DFT results

Formula	Space group	System	Functional	Remark	Result	lab value
AlBP2	C2/m	(100) surface, 17.7 Å film	r²SCAN	-	density of states within about 0.2 eV of the Fermi level 0.180 states/eV per atom	-
Sb2SeS2	-	sheet	MACE-MPA-0+D3(BJ) (machine-learned potential)	-	energy of mixing from Sb2S3 and Sb2Se3 as such sheets 1.631 meV/atom	-
(11-20)-oriented SnPdAg2 surface	P3m1, no. 156	4.6 Å film	GGA-PBEsol	doubtful	density of states within about 0.2 eV of the Fermi level 0.492 states/eV per atom	-
Pb3GeSn2	Imm2, no. 44	-	MACE-MPA-0 (machine-learned potential)	-	volume 36.7 Å³/atom	-
beta-Ga2O3	-	-	HSE06	-	calculated band gap 4.44 eV	band gap 4.9 eV (direct)
ZnCd3Te4	P-43m	-	vdW-DF-cx	doubtful: it includes the strain energy of another functional's geometry	energy of mixing from ZnTe and CdTe in the R3m structure 6.798 meV/atom	-
(010)-oriented β-Ga2Se3 surface	-	12.0 Å film	PET-OMAD-S (machine-learned potential)	-	surface energy 0.36 J/m2	-
Zr8C3N5	P1	neutral N vacancy (site 5 of 5), 32-atom cell	r²SCAN	-	density of states within about 0.4 eV of the Fermi level 0.253 states/eV per atom	-
Ni2SiGe	Pmc21, no. 26	-	GGA-PBE	doubtful: it includes the strain energy of another functional's geometry	formation energy -0.34 eV/atom	-
NbTi2Hf2N5	Imm2, no. 44	neutral Hf vacancy (V(Hf)) (site 1 of 2), 50-atom cell, from the pure elements	GGA-PBEsol	doubtful	formation energy 2.72 eV	-
TiHf2C3	P-3m1, no. 164	-	PET-MAD-S 1.6 (machine-learned potential)	-	volume 11.8 Å³/atom	-
Sn2InAu	-	(110) slab, about 7 Å thick (on the ordered crystal's own axes)	WC	doubtful	density of states within about 0.2 eV of the Fermi level 0.484 states/eV per atom	-